Simulation summary

crystal  space group  case  method  remark  result
amorphous InGaZnO4 with a low mass density of 5.53 g cm⁻³  -  96 O atoms, no defects, quench #1  DFT-r2SCAN  not checked against measurements; a learned potential made the glass  one-sigma scatter of initial-state 1s BE shifts among O atoms 0.38 eV; lowest initial-state O 1s BE shift relative to the site average -0.75 eV; largest positive deviation of the initial-state O 1s core-electron binding energy (CEBE) from its mean over the atoms 1.17 eV
gas-phase ion-pair formation e⁻ + SiMe2(SiH3) → SiMe2⁺ + SiH3⁻ + e⁻  -  -  ωB97M-V//ωB97X-D3(BJ)  not checked against measurements  0 K thermochemical limit for the reaction 8.45 eV
Al3Ti  I4/mmm, no. 139  F at a vacancy trap on the Al sublattice, most stable Al vacancy site, F with 2 Ti and 2 Al neighbors  DFT-r2SCAN  -  lowest of the three local vibrational mode energies of F (host atoms fixed) 20 meV; energy quantum of the second-highest of the three localised fluorine vibrations with the host held fixed 27 meV; ħω_max of the three F modes (fixed host) 31 meV
alpha-AlF3  R-3c, no. 167  Cr_Al center  DFT-r2SCAN  -  nearest-neighbor Cr-F distance (charge state +2) 1.76 Å; Cr displacement from the ideal lattice site, charge state +2 0.00 Å; nearest-neighbor Cr-F distance (charge state +1) 1.82 Å; Cr displacement from the ideal lattice site, charge state +1 0.00 Å; nearest-neighbor Cr-F distance (charge state 0) 1.90 Å; Cr displacement from the ideal lattice site, charge state 0 0.00 Å
In in place of one W atom 1.5 Å below the W(100) surface  -  -  RPBE on rescaled rev-vdW-DF2 geometries  the same calculation in rev-vdW-DF2 missed its lab check on pure metals  reaction energy of In-for-W substitution by InH3 gas, with 3/2 H2(g) and solid W as by-products -0.19 eV; ΔE_seg (this site minus the equivalent site at 4.6 Å depth) -0.85 eV
4H-CSi  -  Fe_Si center, polytype 4H, Si h-site, defect charge -1, spin 2S = 5, no carrier-phonon scattering, N_def = 1×10²⁰ cm⁻³, orientational average  PBEsol (partly with r2SCAN force constants) + T-matrix and Boltzmann transport  the same calculation in r2SCAN missed its lab check on dopants that give free carriers; the defect's scattering is probably a little low; leaves out scattering by the defect's spin or reorientation  LTC at 300 K with the defect modelled solely by changes in interatomic force constants 307 W/m-K
polar orthorhombic Pca2_1 phase of ZrO2 with 12.5% of its cations replaced by La clustered on neighbouring sites and 3.12% of its O sites vacant for charge compensation  -  mechanically free, Zr28La4O62 cell, monodomain, long axis as 1, polarization as 3, sign of P taken from the fluorite reference  r2SCAN+rVV10  not checked against measurements; the polar phase is strongly distorted  piezoelectric tensor component e33 1.24 C m⁻²; piezoelectric tensor component e31 1.29 C m⁻²; piezoelectric tensor component e32 -1.17 C m⁻²; piezoelectric tensor component e15 0.96 C m⁻²; piezoelectric tensor component e24 1.07 C m⁻²
surface reaction SiBrI(a) → SiBr(a) + I(a) on the Si termination of TiSi(210) (unit cell axes b < c < a)  -  -  optB88-vdW//rev-vdW-DF2  not checked against measurements  reaction energy for separately adsorbed reactants and products 0.10 eV
pristine (001) facet of C54-type TiSi2  -  surface Ti atom (bonded to 8 Si, and to Cl and Ta of the adsorbate; level with the adsorbate-free surface's top heavy atom; one of 2 alike) beside intact adsorbed TaCl5, surface coverage 0.64 nm⁻²  PBEsol ΔSCF on r2SCAN+rVV10 geometries  its lab check passed, but had no case like this; the thin slab distorts; the surface is metastable, as it has a lower form; at best metastable, as a reacted form is lower  Ti 2p3/2 CLS relative to the substrate component 0.56 eV
the gas-phase abstraction WH2Cp2 + H → WHCp2 + H2  -  -  ωB97X-D3(BJ)  -  entropy of reaction at 298 K and 1 bar 26.4 J/(mol K); ΔZPE_rxn 0.4 kJ mol⁻¹
CH3NC* → CH2NC* + H* step on the Si-terminated RhSi(011) slab (MnP prototype, axes b < a < c)  -  -  rev-vdW-DF2  -  C-H bond length in the transition state (breaking bond) 1.77 Å; imaginary frequency of the transition state (magnitude, rigid slab) 508 cm^-1; net charge on the adsorbate at the saddle point (Bader partitioning) -0.57 e; ZPE difference between transition state and initial state -0.16 eV
a-SiN:H ([H] = 20 at.%, cell composition Si44N62H26)  -  reaction Si-H + H2O → Si-OH + H2 of one molecule with one Si-H bond, one 1.48 Å bond sampled as typical, leaving H initially bonded to 1 Si, attacked Si lying 1.48 Å from its H neighbour and 1.73, 1.74 and 1.81 Å from its three N neighbours  r2SCAN+rVV10  this method missed its lab check on reaction energies; the glass is a bond-switching model  reaction free energy (25 °C, 1 bar of each gas, by-product in the gas phase) -1.09 eV; reaction free energy (400 °C, 1 bar of each gas, by-product in the gas phase) -0.96 eV; reaction free energy (900 °C, 1 bar of each gas, by-product in the gas phase) -0.84 eV
Ru  P63/mmc, no. 194  intrinsic I1 fault on the (0001) plane, 2% biaxial compressive strain in the plane  DFT-r2SCAN  rough  normal displacement across the fault (positive for expansion) 0.03 Å
reactant complex of the gas-phase reaction Zr(N(CH3)2)4 + cyclo[NHSiH2NHSiH2] → Zr(NHSiH2NHSiH2N(CH3)2)(N(CH3)2)3  -  singlet; second reactant: a molecular model of a silazane ring of two Si; surface modeled: silicon nitride  PBE0-D3(BJ)//ωB97X-D3(BJ)  not checked against measurements; a structure keeps a stray imaginary mode  enthalpy relative to the separated reactants at 298 K -68.9 kJ mol⁻¹
gaseous TeHF⁺  -  doublet, cation of: fluorohydridotellurium  ωB97X-D3(BJ)  -  ZPVE 0.226 eV
W on Ru's site in amorphous Ru80P20  -  mean over sites  DFT-r2SCAN  this method missed its lab check; a learned potential made the glass; sites were chosen for an easy hop of the host's atom  Q − Q_self for the vacancy hop, with Ru as the self-diffusing atom (barrier difference less binding) -0.24 eV
the gas-phase dissociative ionization e⁻ + C2F3I → CFICF + F⁺ + 2 e⁻  -  parent molecule: trifluoroiodoethylene  B2GP-PLYP-D3(BJ)//ωB97X-D3(BJ)  this method's mean absolute error is over its lab check's limit  0 K thermochemical limit for the reaction 22.69 eV
interstitial O2 molecule in 1:3:2 amorphous In-Ga-Zn oxide (ratio In:Ga:Zn)  -  at a site beside a void where it rests at charge 0 as a triplet O2 molecule, with O bonded to In at 2.39 Å, and O bonded to Zn at 2.41 Å  HISS  a learned potential made the glass; not checked against measurements, and a related check on crystals missed; one site in one model  (2-/0) thermodynamic transition level below the conduction band edge 1.47 eV; (-/0) thermodynamic transition level below the conduction band edge 1.78 eV; (2-/-) thermodynamic transition level below the conduction band edge 1.16 eV
organosilicate glass (SiCOH) with one methyl group to each Si (modelled as Si22C22O33H66)  -  reaction Si-CH3 + HF → Si-F + CH4 of one molecule with one Si-CH3 bond, at one 1.84 Å bond picked as typical, with the attacked Si bonded to 3 O and 1 C, and the leaving C to 3 H and 1 Si at angles of 110°, 111° and 113° to the bond  r2SCAN+rVV10  not checked against measurements; the glass is a bond-switching model  insertion energy of the intact molecule from the gas phase to a site beside the bond in the empty glass -0.54 eV
an SnS-type monolayer of SnSe  -  at +4% strain along the armchair axis with the other axis held, relaxed from a polar start  r2SCAN+rVV10  not checked against measurements  lattice parameter (armchair) 4.661 Å; lattice parameter (zigzag) 4.176 Å; thickness between the outermost atomic planes 2.90 Å; armchair-axis polar displacement δ of the metal atoms 0.472 Å; in-plane P_2D 355 pC/m; Z_eff per metal atom over its polar displacement 4.6 e
a-In-Ga-O (cation ratio In:Ga = 1:1)  -  O atom (bonded to 3 Ga; 2.69 Å from the defect) at an O vacancy holding one H (charge -1; as H on metal; the missing O was bonded to 1 In and 2 Ga; nearest metals Ga at 1.9 Å, Ga at 2.0 Å, In at 2.2 Å, In at 3.1 Å and Ga at 3.2 Å)  DFT-r2SCAN  such values missed their lab check; a learned potential made the glass; it may ionize in a larger cell; metals trap two of the electrons, and in HSE06 such forms are almost never as stable as charge +1  NQCC C_Q for ¹⁷O 5.94 MHz; electric field gradient asymmetry parameter 0.27
diamond (C)  -  Sc_C center, +1 charge state, excluding phonon scattering by free carriers  HSE06 (partly with r2SCAN force constants) + T-matrix and Boltzmann transport  the same calculation in r2SCAN missed its lab check on dopants that give free carriers; rough, as its electronic state depends on the k-points  defect concentration giving ΔκL/κL,0 = −10% at 300 K 1.2e+18 cm⁻³; defect concentration giving ΔκL/κL,0 = −50% at 300 K 1.6e+19 cm⁻³
gas-phase dissociative attachment (e + AlF(OH) → OH⁻ + AlF)  -  -  CCSD(T)//ωB97X-D3(BJ)  not checked against measurements  0 K thermochemical limit for the reaction 1.51 eV
dissociative electron capture by BeO to give Be + O⁻ in the gas phase  -  -  r2SCAN-D4//ωB97X-D3(BJ)  not checked against measurements  0 K thermochemical limit for the reaction 3.23 eV
a free-standing (001) film of 10 cation layers cut from rutile (P42/mnm) TiO2  -  2×2 cell, with 4 H2O taken up on each face per 84 Å² cell  r2SCAN+rVV10  not checked against measurements  average Bader charge per cation in cation layer 1 from each surface, both sides averaged 2.30 e; average Bader charge per cation in cation layer 2 from each surface, both sides averaged 2.35 e; average Bader charge per cation in cation layer 3 from each surface, both sides averaged 2.35 e; average Bader charge per cation in cation layer 4 from each surface, both sides averaged 2.36 e; average Bader charge per cation in cation layer 5 from each surface, both sides averaged 2.36 e
dissociation of SbO2Br into SbOBr and O in the gas phase  -  -  CCSD(T)//ωB97X-D3(BJ)  not checked against measurements  BDE(0 K) 2.34 eV
antiparallel bilayer PtS2 sliding from AbC AcB to AbC BaC stacking  -  out-of-plane pressure of 8 GPa, stacking labeled bottom to top, anions in uppercase  DFT (LDA)  not checked against measurements  lattice constant set equal to that of the freestanding monolayer 3.519 Å; change in the electrostatic potential step (top vacuum minus bottom vacuum) -399.3 mV; 2D switchable OOP polarization (half the absolute change in dipole moment per area) 1.768 pC/m; potential energy barrier for sliding one layer over the other 84.86 meV per unit cell; lateral sliding barrier divided by the in-plane cell area 7.915 meV/Å^2; maximum lateral force per unit area during interlayer sliding 1920 MPa
aqueous [CoCl2(H2O)4]⁺  -  octahedral, singlet  B3LYP-D4/C-PCM with no outer waters  a closed shell was kept, though an open one is lower  highest ν_harm 3763 cm^-1
gas-phase dissociation BCl2(OMe) → BCl2 + OCH3  -  -  ωB97M-V//ωB97X-D3(BJ)  not checked against measurements  BDE(0 K) 5.86 eV
V–W pair (neutral atoms, isolated)  -  minimum-energy electronic state among those found  scalar-relativistic r2SCAN  -  HOMO level at 0.7 Å separation -2.40 eV; HOMO level at 0.8 Å separation -2.88 eV; HOMO level at 0.9 Å separation -3.01 eV; HOMO level at 1 Å separation -3.03 eV; HOMO level at 1.1 Å separation -3.05 eV; HOMO level at 1.2 Å separation -3.15 eV
H3O⁺-promoted hydrolysis of the Si–N bond of the Si3N4 model cluster Si(NHSiH3)(NH2)2-NH2 in water  -  3 additional explicit water molecules, 1 M etchant, associative mechanism  ωB97M-V/SMD//B3LYP-D4  this method missed its lab check; in ωB97M-V/SMD it lies below a neighboring minimum, so is no barrier from that side  TS2 free energy referenced to the free reactants (H-transfer step, T = 25 °C) -13.2 kJ mol⁻¹; TS3 Gibbs energy vs. free reactants (2 H transfers, 25 °C) 1.3 kJ mol⁻¹
hydroxylated monoclinic ZrO2(-111) with 4.5 bridging OH nm⁻²  -  reaction Ru(tmm)(CO)3 → Ru(tmm)(CO)2* + CO (Ru(tmm)(CO)3 = tricarbonyl(trimethylenemethane)ruthenium) at a full inhibitor layer of trimethoxy(propyl)silane (bound by Si(nPr)(OMe)3 + H* → SiC5H13O2* + CH4O; 2.3 per nm²), in-plane cell area 1.33 nm², pressure of the gas 10 Pa  transition-state theory on optB88-vdW//r2SCAN+rVV10  not checked against measurements; from a constrained structure, not a true saddle; the final products' energy is unknown; with estimated vibrations  log10 of the site-normalised net rate (s⁻¹) at 150 °C, parallel reactions not considered -60.0; log10 of the site-normalised net rate (s⁻¹) at 250 °C, parallel reactions not considered -48.7; log10 of the site-normalised net rate (s⁻¹) at 350 °C, parallel reactions not considered -41.0